Calculated properties

compound  symmetry  theory  electron effective mass [m₀]
Na2ThAs2  P-3m1, no. 164  DFT (PBEsol)  0.52
Sc2In2BN5  R3m, no. 160  DFT (PBEsol)  0.46
Ca2HgO3  R-3m  hybrid DFT (HSE06)  0.70
Zn4TaNbN6  C2  r2SCAN+rVV10  0.73
BeHgCdTe3  Imm2  DFT (PBEsol)  0.07
Fr3CsAt4  Im-3m, no. 229  SCAN+rVV10  0.21
Ca2Mg2PAsI2  P2/m, no. 10  HISS+SOC  0.30
Sc2InAl2N5  R3m, no. 160  DFT (r2SCAN)  0.52